DFT results

| Formula | Symmetry | System | Functional | Remark | Total magnetic moment per atom [Bohr magnetons per atom] |
|---|---|---|---|---|---|
| rhombohedral Sc₂NiGaO₆ | R3 | - | HSE12s | - | 0.10 |
| tetragonal CaCrO₂ | P4/mmm | - | TPSS | not the ground state | 0.76 |
| cubic ScMnPt₄ | F4̄3m | - | LDA | - | 0.76 |
| cubic AgTlRuF₆ | F4̄3m | - | PBEsol | - | 0.22 |
| trigonal MnN₂Se₂ | P3̄m1 | - | vdW-DF-cx | - | 0.56 |
| cubic NaCrF₆ | Fm3̄m | on the lattice of NaMoF6 | r2SCAN | - | 0.12 |
| tetragonal MnBr₂ | P4/nbm | - | LDA | - | 0.00 |
| tetragonal Ni₄Cu₂InGa | I4/mmm | on the lattice of Pt4Cu2InGa | rev-vdW-DF2 | - | 0.00 |
| cubic C₄H₁₂Br₄FeP | F4̄3m | +2% biaxial strain in the (001) plane, other dimensions held | TASK | - | 0.23 |
| cubic MoMnFeZn | F4̄3m | -3% biaxial strain in the (001) plane | PBEsol | - | 0.21 |
| tetragonal ScMnPt₂ | P4/mmm | - | r2SCAN | - | 0.98 |
| BaIrPtO6 | P312 | - | PBEsol | - | 0.16 |
| cubic MgMnCuPt | F4̄3m | - | rMS-RPBEl | not the ground state | 1.07 |
| orthorhombic Mn₅Rh | Cmmm | - | PBEsol | - | 0.00 |
| Cs2CrClBr5 | I4mm | -2.4% biaxial strain in the (001) plane | SOGGA | - | 0.24 |
| tetragonal Pd₉Ni₂Te | P4/mmm | - | SOGGA11 | - | 0.22 |